First-principles data

| crystal | space group | system | theory | mean isomer shift against InSb [mm/s] |
|---|---|---|---|---|
| Mn3Ti3Sb2O16 | P1 | 121Sb Mössbauer spectrum | r²SCAN | 7.76 |
| Ca2MgPd4Sb3 | P-4m2 | 121Sb Mössbauer spectrum | r²SCAN | 1.67 |
| La3Pd7Sb4 | C2/m | 121Sb Mössbauer spectrum | r²SCAN | 1.62 |
| Ti4Nb2C3Sb3 | C2/c, monoclinic | 121Sb Mössbauer resonance | r²SCAN | 0.27 |
| Sb2Se | P-3m1, trigonal | 121Sb Mössbauer resonance | r2SCAN+rVV10 | -4.19 |
| Ca2Zn2Sb3 | C2/m, monoclinic | 121Sb Mössbauer resonance | r2SCAN+rVV10 | 0.93 |
| Sn3Sb4 | R-3m, rhombohedral | 121Sb Mössbauer resonance | r2SCAN+rVV10 | -1.56 |
| TaSb3O8 | Pc | 121Sb Mössbauer spectrum | r²SCAN | -0.99 |